First-principles data

wurtzite GaN with 16.7% Sc on the cation sublattice, 0 GPa, Ga40Sc8N48 quasirandom supercell, single configuration
functional: r2SCAN+rVV10
effective coordination number of Ga: 4.0
mean Ga bond length: 1.952 Å
effective coordination number of Sc: 4.0
mean Sc bond length: 2.069 Å
effective coordination number of N: 3.9
mean N bond length: 1.966 Å

clean InP(001)-2×4 with mixed dimers, neutral Be atom on In's site, 2.77 nm² cell
functional: r2SCAN+rVV10
remark: this method missed its lab check; includes a rearrangement of the surface
segregation energy from the sixth atomic layer to the second atomic layer (a fourfold site next to one cation) (negative if favourable): 0.25 eV

additional C atom in a-Ru50Ta50, in one cell, at the highest saddle of the easiest endless path, with nearby atoms Ta 2.07, Ta 2.12, Ta 2.17, Ta 2.19, Ru 2.20 Å away, without zero-point energy
functional: PBEsol on rescaled r2SCAN geometries
remark: not checked against measurements; for H in metallic glasses such barriers are mostly above the measured ones; a learned potential made the glass
activation energy of permeation (per atom, from diamond): 0.87 eV
diffusivity activation energy (E_a): 1.72 eV

alpha-GaN, pair made of Ga-site Si and the N self-interstitial, q = 0
functional: r²SCAN
net Bader charge of one nitrogen atom located 0.8 Å from the centre of the defect: -1.41 e
Bader charge on a single N atom at 2.0 Å from the defect centre, the lower of 2 distinct values there: -1.84 e
partial charge q from Bader analysis of one N atom 2.0 Å away from the defect center, the higher in signed value of 2 types there: -1.12 e
N Bader charge averaged over 2 atoms located 2.2 Å from the center of the defect: -1.85 e
net Bader charge of one gallium atom located 2.6 Å from the centre of the defect: 1.66 e
Ga Bader charge averaged over 4 atoms located 3.0 Å from the center of the defect: 1.62 e

CCCC_ad → 2 C2_ad on Al/Rh-terminated RhAl(110)
functional: rev-vdW-DF2
d(C–C) at the saddle point for the bond being cleaved: 2.01 Å
imaginary frequency of the transition state (magnitude, rigid slab): 274 cm^-1
transition-state net Bader charge of the adsorbate: -2.67 e
ZPE difference between transition state and initial state: -0.05 eV

reaction Ru(Cp)* + O* → Ru* + cyclo[CH(O)CHCHCHCH]* on Ru(10-15)
functional: r2SCAN+rVV10//rev-vdW-DF2
remark: this method puts whole depositions too far uphill
ΔE_rxn (species adsorbed separately): 1.90 eV

splitting of chemisorbed CH3OH into adsorbed CH3O and a hydrogen adatom on Si-terminated WSi2(112) with the tetragonal structure
functional: harmonic transition-state theory on rev-vdW-DF2
remark: this method missed its lab check on barriers
log10 of the forward rate coefficient in s⁻¹ at 200 °C: 10.0
log10 of the forward rate coefficient in s⁻¹ at 300 °C: 10.5
log10 of the forward rate coefficient in s⁻¹ at 400 °C: 10.8
log₁₀(k_−1/s⁻¹), reverse step, per site with θ = 1 for each reacting adsorbate, T = 300 °C: -2.7
log10 γ at 300 °C, γ = reaction probability per gas-surface collision: -0.3

InGaZnO4 in a low-density amorphous state at 4.75 g/cm³, O atom (bonded to 2 Ga; to 1 In and 2 Ga without the defect; 3.57 Å from the defect) at an O vacancy holding one H (charge -1; as H on metal; the missing O was bonded to 2 In and 1 Ga; nearest metals Ga at 1.9 Å, In at 2.0 Å, In at 2.2 Å, Zn at 3.3 Å and Zn at 3.4 Å)
functional: LAK on r2SCAN geometries
remark: such values missed their lab check; a learned potential made the glass; the structure isn't a minimum in HSE06; metals trap two of the electrons, and in HSE06 such forms are almost never as stable as charge +1
nuclear quadrupole coupling constant C_Q of ¹⁷O: -4.26 MHz

a 4-atom Sb cluster on TiN(111), with a full layer of NH in the places of the next N, unreacted with the surface
functional: r2SCAN+rVV10
remark: this method missed its lab check; an idealized termination
energy of the heaped or upright form less the flat-lying form: -1.14 eV

adsorbate-free Al(111), Cl atom (bonded to Si, and to Al of the surface; one of 2 alike) of intact adsorbed SiH2Cl2, areal coverage of 0.91 per square nanometer
functional: r2SCAN+rVV10
remark: partly dissociated, with a bond stretched by over 18%; at best metastable, as a reacted form is lower
bond distance R(Cl–Si): 2.45 Å
Cl–Al bond length to the surface: 2.34 Å
height above the topmost non-hydrogen atom of the adsorbate-free surface: 2.6 Å

gas-phase reaction ReI(CO)5 → ReI(CO)4 + CO
functional: CCSD(T)//PBE0-D3(BJ)
remark: not checked against measurements
BDE at 298 K: 131.0 kJ mol⁻¹

substrate-free HfO2 film 8 cation layers thick, cut parallel to the (112) plane of the tetragonal P42/nmc crystal, orientation given for a 3.6 × 3.6 × 5.2 Å bulk cell, 2×1 slab cell, adsorbate-free
functional: r2SCAN+rVV10
remark: not checked against measurements; it may have no barrier to the lower form; only metastable
specific surface energy (mean of both faces): 2.06 J/m²
ΔE_tot w.r.t. the bulk P21/c phase: 713.4 meV per cation
E − E_min (E_min: lowest energy found for this film): 79 meV per cation
abs(E_vac(top face) − E_vac(bottom face)): 0.00 eV

amorphous In-Ga-Zn oxide (In:Ga:Zn = 3:1:2), O atom (neighbours Zn at 1.95 Å (which has 4 O), In at 2.04 Å (5 O), In at 2.08 Å (5 O); 3.53 Å from the defect) at an O vacancy holding one H (charge -1; as H on metal; the missing O was bonded to 1 In, 1 Ga and 2 Zn; nearest metals Zn at 1.9 Å, Ga at 1.9 Å, Zn at 2.4 Å, In at 3.2 Å and Ga at 3.4 Å)
functional: r2SCAN ΔSCF
remark: not checked against measurements; a learned potential made the glass; it may ionize in a larger cell; metals trap two of the electrons, and in HSE06 such forms are almost never as stable as charge +1; without the cell's charged background, about 0.2 eV higher per unit of positive charge
O 1s chemical shift in binding energy, referenced to the average of all O sites in the defect-free film: -0.50 eV

Ni(PF3)4(g) → Ni(s) + 4 PF3(g)
functional: RPBE//rev-vdW-DF2
remark: this method missed its lab check, putting depositions too far uphill
ΔE_elec of reaction: 1.45 eV
ΔG_rxn (200 °C, each gas at 1 bar): -1.05 eV
ΔG_rxn (300 °C, each gas at 1 bar): -1.52 eV
ΔG_rxn (400 °C, each gas at 1 bar): -1.98 eV

SiO2(101) (α-cristobalite, single SiOH: 4.9 nm⁻²), Si atom (in Cl4H2NSi2; bonded to 3 Cl and Si) of the adsorbed product of the step O-Si(SiCl3)Cl2* + NH3 → O-Si(SiCl3)Cl(NH2)* + HCl (earlier: Si2Cl6 binds at O-H and loses Cl as HCl; SiCl3 = trichlorosilyl), areal coverage of 0.61 per square nanometer
functional: r2SCAN ΔSCF on r2SCAN+rVV10 geometries
remark: its lab check passed, but had no case like this; the product may have lower forms
Si 2p3/2 binding energy (referenced to the vacuum level of the adsorbate-free surface, calibrated to one measured line): 108.77 eV
Si 2p3/2 binding energy shift relative to the substrate peak: 0.13 eV
initial-state component of the Si 2p3/2 binding energy shift with respect to the substrate line: 0.89 eV
screening component of the substrate-referenced silicon 2p3/2 binding-energy shift: -0.76 eV

initially bare Si0.5Ge0.5(100), with buckled dimers (p(2×2)), after adsorbing 4.9 Br per nm², reaction Br(g) → Br(surface), 1.23 nm² slab cell
functional: r2SCAN+rVV10
remark: this method missed its lab check on metals; one random arrangement of the alloy
ΔE_r averaged over coverage from 0 to this value: -3.38 eV

WF6 + SiCl4 → WClF5 + SiCl3F ligand-exchange transition state in the gas phase, reaction path with spin multiplicity 1
functional: ωB97X-D3(BJ)
Si···F separation in the nascent bond: 1.77 Å
BO_Mayer(Si–F) of the forming bond: 0.68

ordered Hf0.5Zr0.5O2 (#65), Zr-site Co, chemical potentials referenced to the elemental phases
functional: HSE06
remark: a hybrid suits this metal reservoir poorly; not checked against measurements
formation energy for E_F in the middle of the band gap: 6.88 eV
defect charge state q (E_F at midgap): -2 e
defect formation energy of the 0 charge state for E_F at the valence band edge: 9.71 eV
defect formation energy of the -1 charge state for E_F at the valence band edge: 10.31 eV
defect formation energy of the -2 charge state for E_F at the valence band edge: 12.20 eV

InF3 surface with (01-12) orientation, reaction In* + 3 F* + SiI4(g) → In vacancy + InF2I(g) + SiFI3(g) at a top In atom (originally bonded to 6 F), 1.17 nm² slab cell
functional: RPBE//r2SCAN+rVV10
remark: r2SCAN+rVV10 missed its lab check on which materials etch
ΔE_overall per atom removed: 1.86 eV

elementary step NH2* + O* → NH* + OH* on Al/Co-terminated CoAl(110)
functional: rev-vdW-DF2
N–H distance in the transition state, breaking bond: 1.43 Å
H-O bond length in the transition state (forming bond): 1.16 Å
imaginary frequency of the transition state (magnitude, rigid slab): 1157 cm^-1
transition-state net Bader charge of the adsorbate: -2.04 e
ZPE difference between transition state and initial state: -0.17 eV

O-vacancy defect with NH added, near the a-HfO2/a-In2O3 heterointerface, 0.0 Å into the a-HfO2 from interface 1
functional: r²SCAN
remark: one site in one model; a lower structure may be missing; not checked against measurements
E_bind relative to a free NH radical (Fermi energy at the CBM of amorphous In2O3, positive for exothermic binding): 2.93 eV

Si(100)-(2×1) with one OH and one H coadsorbed on each dimer in a non-alternating arrangement along the row, surface Si atom (bonded to O and 2 Si, and to O of the adsorbate; 1.4 Å below the adsorbate-free surface's top heavy atom) beside reacted butanal (inserted into a surface Si-Si bond), areal coverage of 0.85 per square nanometer
functional: r2SCAN+rVV10
remark: other products may be lower
bond distance R(Si–O): 1.65 Å
minimum Si–Si bond length: 2.33 Å
maximum Si–Si bond length: 2.37 Å
length of the Si-O bond to the adsorbed species: 1.64 Å

interstitial metal atom, Zn, in a-SiN:H with hydrogen concentration of 20 at.%, +1 charge state, Fermi level at the middle of the gap, averaged over supercells using the most stable site in each
functional: HSE06 on r2SCAN geometries
remark: not checked against measurements; the glass is a bond-switching model; the guest binds to a flaw of the glass in some cells
solution energy referenced to the isolated Zn atom: 0.78 eV

MgSiO3 with an amorphous structure, reaction Si-O + NH3 → Si-NH2 + H-O of one molecule with one Si-O bond, at one 1.62 Å bond picked as typical, with the attacked Si bonded to 4 O, and the leaving O to 1 Si and 3 Mg at angles of 80°, 128° and 139° to the bond, in the product
functional: r2SCAN+rVV10
remark: a learned potential made the glass; other bonds change too
distance between the attacked Si and the leaving O: 3.19 Å
distance from the molecule-derived N to the attacked Si site: 1.73 Å
internuclear distance r from the transferred H to the N of the attacking molecule: 2.39 Å
distance between the leaving-group oxygen and the transferring hydrogen: 0.97 Å

TiH2Cl + H channel of gas-phase TiH3Cl dissociation
functional: CCSD(T)//ωB97X-D3(BJ)
remark: not checked against measurements
bond dissociation energy D_0: 2.36 eV

an adlayer of CH on Si-terminated C49-TiSi2(021) (axes a < c < b), 1.36 nm² cell
functional: rev-vdW-DF2
remark: the surface itself rearranges
Φ at 9.6 adsorbates per nm²: 3.96 eV
q_Bader per adsorbate (average, 9.6 nm⁻²): -1.77 e
Φ at 11.1 adsorbates per nm²: 3.97 eV
q_Bader per adsorbate (average, 11.1 nm⁻²): -1.76 e
Φ at 11.8 adsorbates per nm²: 4.15 eV
q_Bader per adsorbate (average, 11.8 nm⁻²): -1.74 e

HfN (#225), random distribution of Ti on the Hf sublattice, concentration 6% on the hafnium sublattice, 2.9 per 100 sites overall
functional: GGA-PBEsol
smallest nearest-neighbour separation between titanium atoms: 3.07 Å
closest Ti···Hf contact: 3.09 Å
closest Ti···N contact: 2.18 Å
smallest nearest-neighbour separation between hafnium atoms: 3.11 Å
closest Hf···N contact: 2.19 Å
smallest nearest-neighbour separation between nitrogen atoms: 3.10 Å

gas-phase dissociation Ti(vinyl)4 → Ti(vinyl)3 + C2H3
functional: ωB97M-V//ωB97X-D3(BJ)
remark: not checked against measurements
bond dissociation energy D_0: 2.51 eV

4H-SiC(0001), with one H on each top Si atom, after adsorbing 2.0 H per nm², reaction 1/2 H2(g) → H(surface), 0.98 nm² slab cell
functional: r2SCAN+rVV10
remark: this method missed its lab check on metals; a rebuilt layer, which a real surface needn't reach; on the hexagonally stacked one of this polytype's two terraces
ΔE_r averaged over coverage from 0 to this value: 0.70 eV

Al_Zr–V_O complex at the 180° (100) domain wall in orthorhombic Pca2_1 ZrO2, with the tetragonal pattern reversed and the polar layers in register, charge +1, defect at (0, 0, 0) and (0.25, -0.25, 0.25) of the non-polar parent's cell, 3-fold O site, one defect per 51 Å² of wall
functional: HSE06 on r2SCAN+rVV10 geometries
remark: not checked against measurements; the defect changes its form as the wall passes; a layer can be half reversed, so the wall's places are only nominal; uncorrected for its images' field, which can attract the wall
defect–domain-wall binding energy (positive = attractive): 1.122 eV

adjacent Mo and S vacancies in a freestanding 2H-MoS2 monolayer
functional: HSE06
remark: such values missed their lab check
E(2-/-) - E_VBM: 2.27 eV
E_CBM - E(2-/-): -0.04 eV
vacuum-aligned ε(-1/-2): -4.11 eV

a-Ta2O5 with a surface OH coverage of 4.7 per nm², MoCl5 adsorbed, in-plane cell area 1.27 nm²
functional: r2SCAN+rVV10
remark: includes a surface proton's move; one patch of a glass that a learned potential made; the slab has a lower form
minimum interatomic distance between Mo of the adsorbed molecule and O of the substrate surface: 1.81 Å
minimum interatomic distance between Cl of the adsorbed molecule and H of the substrate surface: 1.95 Å
maximum Mo-Cl bond elongation upon adsorption: 10 %
q_Bader of the adsorbed molecule: -0.46 e